Compound  Symmetry  Method  Remark  Result
ZnIn2Cl4  C2/m  rVV10  -  hole effective mass m_h* harmonically averaged over directions 1.058 m₀; isotropic shear modulus μ (Hill approximation) 8.02 GPa; Young's modulus (Voigt–Reuss–Hill average) 21.11 GPa; Hill-averaged Poisson ratio 0.316
AgZn2AlS3O  Cm  PBEsol  doubtful  hole effective mass m_h* harmonically averaged over directions 0.891 m₀
Ba2InAsO6  Fm-3m  LAK  doubtful  hole effective mass m_h* harmonically averaged over directions 1.258 m₀
BeCd3Se4  I-42m  N12  -  hole effective mass m_h* harmonically averaged over directions 0.249 m₀; isotropic shear modulus μ (Hill approximation) 22.98 GPa; Young's modulus (Voigt–Reuss–Hill average) 60.58 GPa; C11 75.82 GPa; C12 45.67 GPa
Ba2Sr4ZrO8  I4/mmm  PBEsol  -  hole effective mass m_h* harmonically averaged over directions 0.827 m₀; isotropic shear modulus μ (Hill approximation) 50.01 GPa; Young's modulus (Voigt–Reuss–Hill average) 126.1 GPa; Γ-point frequency of the computational cell's topmost phonon branch 557.1 cm-1; enthalpy of mixing ΔH_mix from the Fm-3m end members Sr6ZrO8 and Ba6ZrO8 32.12 meV/atom; Hill-averaged Poisson ratio 0.261
GaB5P6  P31m  PBEsol  -  hole effective mass m_h* harmonically averaged over directions 0.337 m₀; isotropic shear modulus μ (Hill approximation) 129.1 GPa; Young's modulus (Voigt–Reuss–Hill average) 300.9 GPa; Γ-point frequency of the computational cell's topmost phonon branch 798.1 cm-1; enthalpy of mixing ΔH_mix from the P63mc end members GaP and BP 97.66 meV/atom; Hill-averaged Poisson ratio 0.166
C2HgN2Te2  P2_1/c  rVV10  -  hole effective mass m_h* harmonically averaged over directions 1.382 m₀; isotropic shear modulus μ (Hill approximation) 6.01 GPa; Young's modulus (Voigt–Reuss–Hill average) 15.96 GPa; Hill-averaged Poisson ratio 0.327
Rb2AgCl7  I4/mmm  TM  -  hole effective mass m_h* harmonically averaged over directions 0.563 m₀
CaBr2Cl2  P-1  PBEsol  -  hole effective mass m_h* harmonically averaged over directions 1.762 m₀; isotropic shear modulus μ (Hill approximation) 5.80 GPa; Young's modulus (Voigt–Reuss–Hill average) 15.10 GPa; Γ-point frequency of the computational cell's topmost phonon branch 300.7 cm-1; enthalpy of mixing ΔH_mix from the P-1 end members CaCl4 and CaBr4 -11.41 meV/atom; Hill-averaged Poisson ratio 0.303
Pb5SnSe3Te3  P3m1  r2SCAN  doubtful  hole effective mass m_h* harmonically averaged over directions 0.117 m₀
RbSnSb  R3m  PBEsol  doubtful: the gap is so narrow that the bands may be inverted  hole effective mass m_h* harmonically averaged over directions 0.211 m₀
Y2TaNbO8  P2  r²SCAN+rVV10  -  hole effective mass m_h* harmonically averaged over directions 1.819 m₀
TiSi5C6  P3m1  PBEsol  -  hole effective mass m_h* harmonically averaged over directions 0.799 m₀
InAl2P2As  P3m1  LDA  -  hole effective mass m_h* harmonically averaged over directions 0.209 m₀
Li3TaTe4  P-43m  r2SCAN  -  hole effective mass m_h* harmonically averaged over directions 1.195 m₀
CaSnCl4  C2/m  rVV10  doubtful  hole effective mass m_h* harmonically averaged over directions 1.076 m₀